DFT results

According to DFT-PBEsol, Cd6TeSe5 [P1] has a near-Fermi-level density of states (DOS, window half-width ≈ 0.4 eV) of 0.071 states/eV per atom.

According to DFT-PBEsol, Al3Ga3N4As2 [P3m1] has a near-Fermi-level density of states (DOS, window half-width ≈ 0.4 eV) of 0.143 states/eV per atom.

According to DFT-HSE06, Zr4Ti4CdAg3 [I4mm] (on the lattice of Zr4Ti4CuAg3) has a near-Fermi-level density of states (DOS, window half-width ≈ 0.4 eV) of 0.485 states/eV per atom.

At the DFT-r2SCAN level, titanium vanadium cobalt germanide (TiV3Co4Ge4) [Pm] shows a near-Fermi-level density of states (DOS, window half-width ≈ 0.4 eV) of 0.763 states/eV per atom.

At the TM level, Sc6Ru3Rh2 intermetallic [Immm] shows a near-Fermi-level density of states (DOS, window half-width ≈ 0.4 eV) of 0.573 states/eV per atom.

At the DFT-PBEsol level, scandium niobium oxide (ScNb2O6) [P2_1] (ε_[100] = +2%, uniaxial) shows a near-Fermi-level density of states (DOS, window half-width ≈ 0.4 eV) of 0.398 states/eV per atom, an energy relative to the unstrained structure of 2.079 meV per atom and a σ_uniaxial (tensile > 0) of 3.043 GPa.

According to DFT-r2SCAN, Nb2WReSe8 [Pmm2] has a near-Fermi-level density of states (DOS, window half-width ≈ 0.4 eV) of 0.368 states/eV per atom, a degree of spin polarisation around E_F of -23.63 % and a largest local magnetic moment (spin contribution) of 0.470 μ_B.

According to DFT-HSE06, MnCoPt6 intermetallic [P4mm] has a near-Fermi-level density of states (DOS, window half-width ≈ 0.4 eV) of 0.516 states/eV per atom and a largest local magnetic moment (spin contribution) of 4.309 μ_B.